First-principles data

Q: What does PBEsol give for anatase TiO2 with 1 Dy for Ti and 1 F for O in 16 formula units (lowest arrangement found, stress-free, space group Pm, the ideal anatase cell's axes a ≤ b) (remark: the same calculation in r2SCAN+rVV10 missed its lab check; functionals give different space groups; the cell is polar, so this may be a frozen ferroelectric's response)?
A: The soft-mode frequency along a is 238 cm-1, the soft-mode frequency along b is 230 cm-1, the soft-mode frequency along c is 278 cm-1, the soft-mode share of the ionic permittivity along a is 0.57, the soft-mode share of the ionic permittivity along b is 0.35 and the soft-mode share of the ionic permittivity along c is 0.12.

Q: What does LDA give for rock-salt CaO with 4 Zn for Ca in 16 formula units (one quasi-random cell, stress-free, space group Cm, pseudocubic axes a ≤ b ≤ c) (remark: the same calculation in r2SCAN+rVV10 missed its lab check; functionals give different space groups; the cell is polar, so this may be a frozen ferroelectric's response)?
A: The soft-mode frequency along a is 70 cm-1, the soft-mode frequency along b is 70 cm-1, the soft-mode frequency along c is 59 cm-1, the soft-mode share of the ionic permittivity along a is 0.32, the soft-mode share of the ionic permittivity along b is 0.32 and the soft-mode share of the ionic permittivity along c is 0.16.

Task: estimate the PBEsol result for (Zn, Sb) co-doped anatase TiO2 (1 Zn_Ti + 2 Sb_Ti in 16 f.u.) (stress-free C2 structure, lowest-energy arrangement identified, parent anatase axes, a ≤ b) (remark: the same calculation in r2SCAN+rVV10 missed its lab check).
Answer: soft-mode frequency along a 243 cm-1, soft-mode frequency along b 243 cm-1, soft-mode frequency along c 306 cm-1, soft-mode share of the ionic permittivity along a 0.19, soft-mode share of the ionic permittivity along b 0.19 and soft-mode share of the ionic permittivity along c 0.11

Q: What does LDA give for perovskite BaTiO3 with 1 Sc for Ti and 1 F for O in 8 formula units (lowest arrangement found, stress-free, space group Cm, pseudocubic axes a ≤ b ≤ c) (remark: the same calculation in r2SCAN+rVV10 missed its lab check; the cell is polar, so this may be a frozen ferroelectric's response)?
A: The soft-mode frequency along a is 136 cm-1, the soft-mode frequency along b is 136 cm-1, the soft-mode frequency along c is 150 cm-1, the soft-mode share of the ionic permittivity along a is 0.38, the soft-mode share of the ionic permittivity along b is 0.38 and the soft-mode share of the ionic permittivity along c is 0.13.

Q: What does r2SCAN+rVV10 give for perovskite-phase SrZrO3 with 1 aluminum substituted for zirconium and 1 hydrogen interstitial for every 8 formula units (lowest-energy configuration found, zero stress, space group P1, pseudocubic axes with a ≤ b ≤ c) (remark: this method missed its lab check; the cell is polar, so this may be a frozen ferroelectric's response)?
A: The soft-mode frequency along a is 66 cm-1, the soft-mode frequency along b is 72 cm-1, the soft-mode frequency along c is 72 cm-1, the soft-mode share of the ionic permittivity along a is 0.10, the soft-mode share of the ionic permittivity along b is 0.15 and the soft-mode share of the ionic permittivity along c is 0.10.

Task: estimate the PBEsol result for perovskite CaTiO3 with 1 Zn for Ti and 2 Ta for Ti in 8 formula units (lowest arrangement found, stress-free, space group P1, pseudocubic axes a ≤ b ≤ c) (remark: the same calculation in r2SCAN+rVV10 missed its lab check; the cell is polar, so this may be a frozen ferroelectric's response).
Answer: soft-mode frequency along a 68 cm-1, soft-mode frequency along b 68 cm-1, soft-mode frequency along c 95 cm-1, soft-mode share of the ionic permittivity along a 0.28, soft-mode share of the ionic permittivity along b 0.43 and soft-mode share of the ionic permittivity along c 0.11

Task: estimate the r2SCAN+rVV10 result for the 16-formula-unit anatase TiO2 cell containing 1 Sc_Ti and 1 Cl_O (lowest-energy config. found, stress = 0, SG Pm, ideal anatase axes a ≤ b) (remark: this method missed its lab check; the cell is polar, so this may be a frozen ferroelectric's response).
Answer: soft-mode frequency along a 156 cm-1, soft-mode frequency along b 63 cm-1, soft-mode frequency along c 338 cm-1, soft-mode share of the ionic permittivity along a 0.12, soft-mode share of the ionic permittivity along b 0.13 and soft-mode share of the ionic permittivity along c 0.12

Q: What does LDA give for rock-salt-structured MgO with 2 Zr-for-Mg substitutions and 2 Mg vacancies among 16 formula units (lowest-energy config. found, stress = 0, SG C2/m, pseudocubic a ≤ b ≤ c) (remark: the same calculation in r2SCAN+rVV10 missed its lab check)?
A: The soft-mode frequency along a is 383 cm-1, the soft-mode frequency along b is 239 cm-1, the soft-mode frequency along c is 239 cm-1, the soft-mode share of the ionic permittivity along a is 0.15, the soft-mode share of the ionic permittivity along b is 0.20 and the soft-mode share of the ionic permittivity along c is 0.20.

Q: What does LDA give for a (001) superlattice composed of the perovskites SrTiO3 and SrZrO3 (3/1 period, free-standing, monoclinic Pc, apc ≤ bpc) (remark: the same calculation in r2SCAN+rVV10 missed its lab check; the cell is polar, so this may be a frozen ferroelectric's response; its symmetry isn't settled; omits the quantum motion that keeps real SrTiO3 non-polar)?
A: The soft-mode frequency along a is -12 cm-1, the soft-mode frequency along b is -12 cm-1, the soft-mode frequency along c is 87 cm-1, the soft-mode share of the ionic permittivity along a is 0.73, the soft-mode share of the ionic permittivity along b is 0.73 and the soft-mode share of the ionic permittivity along c is 0.18.

Q: What does r2SCAN+rVV10 give for perovskite SrHfO3 with 1 Ce for Hf in 8 formula units (stress-free, space group P-1, pseudocubic axes a ≤ b ≤ c) (remark: this method missed its lab check)?
A: The soft-mode frequency along a is 125 cm-1, the soft-mode frequency along b is 216 cm-1, the soft-mode frequency along c is 138 cm-1, the soft-mode share of the ionic permittivity along a is 0.16, the soft-mode share of the ionic permittivity along b is 0.13 and the soft-mode share of the ionic permittivity along c is 0.11.

Q: What does r2SCAN+rVV10 give for (Zn, La) co-substituted perovskite BaTiO3 (1 Zn on Ti sites and 2 La on Ba sites per 8 formula units) (most stable configuration found, fully relaxed, monoclinic Cm, pseudocubic a ≤ b ≤ c) (remark: this method missed its lab check; the cell is polar, so this may be a frozen ferroelectric's response)?
A: The soft-mode frequency along a is 69 cm-1, the soft-mode frequency along b is 153 cm-1, the soft-mode frequency along c is 153 cm-1, the soft-mode share of the ionic permittivity along a is 0.57, the soft-mode share of the ionic permittivity along b is 0.13 and the soft-mode share of the ionic permittivity along c is 0.13.

Q: What does PBEsol give for perovskite BaTiO3 with 1 Ba replaced by Zn in a supercell of 8 formula units (fully relaxed, P4mm, pseudocubic setting, a ≤ b ≤ c) (remark: the same calculation in r2SCAN+rVV10 missed its lab check; the cell is polar, so this may be a frozen ferroelectric's response)?
A: The soft-mode frequency along a is 82 cm-1, the soft-mode frequency along b is 82 cm-1, the soft-mode frequency along c is 161 cm-1, the soft-mode share of the ionic permittivity along a is 0.38, the soft-mode share of the ionic permittivity along b is 0.38 and the soft-mode share of the ionic permittivity along c is 0.41.

Task: estimate the r2SCAN+rVV10 result for the 8-formula-unit perovskite BaZrO3 cell containing 1 In and 1 Nb in place of Zr atoms (lowest-energy config. found, stress = 0, SG P-1, pseudocubic a ≤ b ≤ c) (remark: this method missed its lab check; its symmetry isn't settled).
Answer: soft-mode frequency along a 93 cm-1, soft-mode frequency along b 93 cm-1, soft-mode frequency along c 113 cm-1, soft-mode share of the ionic permittivity along a 0.28, soft-mode share of the ionic permittivity along b 0.30 and soft-mode share of the ionic permittivity along c 0.45

Q: What does PBEsol give for perovskite CaTiO3 with 4 Nd for Ca and 4 Al for Ti in 8 formula units (one quasi-random cell, stress-free, space group P1, pseudocubic axes a ≤ b ≤ c) (remark: the same calculation in r2SCAN+rVV10 missed its lab check; the perovskite cell's tilts and polarity may come from its cation order; the cell is polar, so this may be a frozen ferroelectric's response)?
A: The soft-mode frequency along a is 180 cm-1, the soft-mode frequency along b is 144 cm-1, the soft-mode frequency along c is 161 cm-1, the soft-mode share of the ionic permittivity along a is 0.12, the soft-mode share of the ionic permittivity along b is 0.12 and the soft-mode share of the ionic permittivity along c is 0.16.

Task: estimate the LDA result for anatase TiO2 with 1 Al for Ti and 1 V for Ti in 16 formula units (lowest arrangement found, stress-free, space group Pm, the ideal anatase cell's axes a ≤ b) (remark: the same calculation in r2SCAN+rVV10 missed its lab check; the cell is polar, so this may be a frozen ferroelectric's response).
Answer: soft-mode frequency along a 253 cm-1, soft-mode frequency along b 206 cm-1, soft-mode frequency along c 327 cm-1, soft-mode share of the ionic permittivity along a 0.49, soft-mode share of the ionic permittivity along b 0.13 and soft-mode share of the ionic permittivity along c 0.18

Q: What does PBEsol give for TiO2:Zn,Sb (rutile, 2 Zn_Ti + 4 Sb_Ti in 12 f.u.) (lowest arrangement found, stress-free, space group Cmmm, the ideal rutile cell's axes a ≤ b) (remark: the same calculation in r2SCAN+rVV10 missed its lab check; undoped rutile TiO2 comes out much too soft)?
A: The soft-mode frequency along a is 211 cm-1, the soft-mode frequency along b is 211 cm-1, the soft-mode frequency along c is 143 cm-1, the soft-mode share of the ionic permittivity along a is 0.16, the soft-mode share of the ionic permittivity along b is 0.16 and the soft-mode share of the ionic permittivity along c is 0.44.

Task: estimate the PBEsol result for an anatase TiO2/SiO2 (001) superlattice (2 cation planes alternating with 1, at zero stress, C2/c space group, undistorted anatase axes ordered a ≤ b) (remark: the same calculation in r2SCAN+rVV10 missed its lab check).
Answer: soft-mode frequency along a 380 cm-1, soft-mode frequency along b 380 cm-1, soft-mode frequency along c 460 cm-1, soft-mode share of the ionic permittivity along a 0.15, soft-mode share of the ionic permittivity along b 0.15 and soft-mode share of the ionic permittivity along c 0.80

Task: estimate the PBEsol result for perovskite SrZrO3 with 1 La for Sr and 1 Li for Sr in 8 formula units (lowest arrangement found, stress-free, space group Pm, pseudocubic axes a ≤ b ≤ c) (remark: the same calculation in r2SCAN+rVV10 missed its lab check; the cell is polar, so this may be a frozen ferroelectric's response).
Answer: soft-mode frequency along a 85 cm-1, soft-mode frequency along b 118 cm-1, soft-mode frequency along c 196 cm-1, soft-mode share of the ionic permittivity along a 0.25, soft-mode share of the ionic permittivity along b 0.11 and soft-mode share of the ionic permittivity along c 0.11

Q: What does LDA give for Ruddlesden-Popper Sr4Ti3O10 with 2 La for Sr and 2 Sc for Ti in 2 formula units (lowest arrangement found, stress-free, space group P1, the ideal Ruddlesden-Popper cell's axes a ≤ b) (remark: the same calculation in r2SCAN+rVV10 missed its lab check; the Ruddlesden-Popper cell can't hold tilts that may lower it)?
A: The soft-mode frequency along a is 110 cm-1, the soft-mode frequency along b is 110 cm-1, the soft-mode frequency along c is 197 cm-1, the soft-mode share of the ionic permittivity along a is 0.12, the soft-mode share of the ionic permittivity along b is 0.11 and the soft-mode share of the ionic permittivity along c is 0.17.

Task: estimate the LDA result for La/Cl co-substituted rutile TiO2 (1 Ti-site La and 1 O-site Cl per 16 f.u.) (minimum-energy configuration among those examined, no residual stress, sp. gr. P1, rutile parent-cell axes (a ≤ b)) (remark: the same calculation in r2SCAN+rVV10 missed its lab check; the rutile cell can't hold a distortion that may lower it; functionals disagree on whether it's polar; the cell is polar, so this may be a frozen ferroelectric's response; undoped rutile TiO2 comes out much too soft).
Answer: soft-mode frequency along a 75 cm-1, soft-mode frequency along b 75 cm-1, soft-mode frequency along c 81 cm-1, soft-mode share of the ionic permittivity along a 0.16, soft-mode share of the ionic permittivity along b 0.14 and soft-mode share of the ionic permittivity along c 0.27

Q: What does PBEsol give for perovskite BaTiO3 with 1 La for Ba and 1 N for O in 8 formula units (lowest arrangement found, stress-free, space group Cm, pseudocubic axes a ≤ b ≤ c) (remark: the same calculation in r2SCAN+rVV10 missed its lab check; the cell is polar, so this may be a frozen ferroelectric's response)?
A: The soft-mode frequency along a is 70 cm-1, the soft-mode frequency along b is 70 cm-1, the soft-mode frequency along c is 73 cm-1, the soft-mode share of the ionic permittivity along a is 0.19, the soft-mode share of the ionic permittivity along b is 0.19 and the soft-mode share of the ionic permittivity along c is 0.13.

Q: What does r2SCAN+rVV10 give for the 8-formula-unit perovskite SrZrO3 cell containing 1 Zn and 2 Ta in place of Zr atoms (lowest-energy config. found, stress = 0, SG P-1, pseudocubic a ≤ b ≤ c) (remark: this method missed its lab check)?
A: The soft-mode frequency along a is 207 cm-1, the soft-mode frequency along b is 106 cm-1, the soft-mode frequency along c is 198 cm-1, the soft-mode share of the ionic permittivity along a is 0.12, the soft-mode share of the ionic permittivity along b is 0.10 and the soft-mode share of the ionic permittivity along c is 0.11.

Task: estimate the r2SCAN+rVV10 result for perovskite BaZrO3 with 1 Ba replaced by Mg in a supercell of 8 formula units (stress-free, space group Amm2, pseudocubic axes a ≤ b ≤ c) (remark: this method missed its lab check; the cell is polar, so this may be a frozen ferroelectric's response).
Answer: soft-mode frequency along a 220 cm-1, soft-mode frequency along b 226 cm-1, soft-mode frequency along c 226 cm-1, soft-mode share of the ionic permittivity along a 0.54, soft-mode share of the ionic permittivity along b 0.17 and soft-mode share of the ionic permittivity along c 0.17

Q: What does PBEsol give for BaTiO3 (perovskite, 8 f.u.) with Mg-for-Ti substitution (×1) and O vacancy (×1) (most stable configuration found, fully relaxed, monoclinic Cm, pseudocubic a ≤ b ≤ c) (remark: the same calculation in r2SCAN+rVV10 missed its lab check; the cell is polar, so this may be a frozen ferroelectric's response)?
A: The soft-mode frequency along a is 120 cm-1, the soft-mode frequency along b is 120 cm-1, the soft-mode frequency along c is 152 cm-1, the soft-mode share of the ionic permittivity along a is 0.14, the soft-mode share of the ionic permittivity along b is 0.14 and the soft-mode share of the ionic permittivity along c is 0.14.

Task: estimate the PBEsol result for BaTiO3 (perovskite, 8 f.u.) with Er-for-Ti substitution (×2) and O vacancy (×1) (lowest-energy configuration found, zero stress, space group P1, pseudocubic axes with a ≤ b ≤ c) (remark: the same calculation in r2SCAN+rVV10 missed its lab check).
Answer: soft-mode frequency along a 160 cm-1, soft-mode frequency along b 160 cm-1, soft-mode frequency along c 158 cm-1, soft-mode share of the ionic permittivity along a 0.24, soft-mode share of the ionic permittivity along b 0.22 and soft-mode share of the ionic permittivity along c 0.11

Q: What does r2SCAN+rVV10 give for perovskite BaZrO3 with 1 Y for Zr and 1 interstitial H in 8 formula units (lowest arrangement found, stress-free, space group P1, pseudocubic axes a ≤ b ≤ c) (remark: this method missed its lab check; the cell is polar, so this may be a frozen ferroelectric's response)?
A: The soft-mode frequency along a is 117 cm-1, the soft-mode frequency along b is 99 cm-1, the soft-mode frequency along c is 132 cm-1, the soft-mode share of the ionic permittivity along a is 0.21, the soft-mode share of the ionic permittivity along b is 0.17 and the soft-mode share of the ionic permittivity along c is 0.19.

Q: What does r2SCAN+rVV10 give for TiO2:Nd,Ta (rutile, 1 Nd_Ti + 1 Ta_Ti in 8 f.u.) (minimum-energy configuration among those examined, no residual stress, sp. gr. P1, rutile parent-cell axes (a ≤ b)) (remark: this method missed its lab check; functionals give different forms of the rutile cell; the cell is polar, so this may be a frozen ferroelectric's response; undoped rutile TiO2 comes out much too soft)?
A: The soft-mode frequency along a is 193 cm-1 and the soft-mode share of the ionic permittivity along a is 0.35.

Task: estimate the LDA result for the perovskite phase of SrHfO3 ((001) thin film at a biaxial misfit strain of 0%, Pnma symmetry, a ≤ b in pseudocubic notation) (remark: the same calculation in r2SCAN+rVV10 missed its lab check; r2SCAN+rVV10 missed a lab check of how strain shifts anatase's soft mode).
Answer: soft-mode frequency along a 141 cm-1, soft-mode frequency along c 141 cm-1, soft-mode share of the ionic permittivity along a 0.12 and soft-mode share of the ionic permittivity along c 0.12

Q: What does r2SCAN+rVV10 give for Ba5Sn4O13 (Ruddlesden-Popper) (I4/mmm, fully optimized at zero pressure, axes referred to the Ruddlesden-Popper aristotype, a ≤ b) (remark: this method missed its lab check)?
A: The soft-mode frequency along a is 134 cm-1, the soft-mode frequency along b is 134 cm-1, the soft-mode frequency along c is 142 cm-1, the soft-mode share of the ionic permittivity along a is 0.30, the soft-mode share of the ionic permittivity along b is 0.30 and the soft-mode share of the ionic permittivity along c is 0.33.

Q: What does LDA give for the 8-formula-unit perovskite SrTiO3 cell containing 1 In and 1 Nb in place of Ti atoms (lowest-energy configuration found, zero stress, space group P1, pseudocubic axes with a ≤ b ≤ c) (remark: the same calculation in r2SCAN+rVV10 missed its lab check; the cell is polar, so this may be a frozen ferroelectric's response; omits the quantum motion that keeps real SrTiO3 non-polar)?
A: The soft-mode frequency along a is 126 cm-1, the soft-mode frequency along b is 28 cm-1, the soft-mode frequency along c is 28 cm-1, the soft-mode share of the ionic permittivity along a is 0.18, the soft-mode share of the ionic permittivity along b is 0.70 and the soft-mode share of the ionic permittivity along c is 0.75.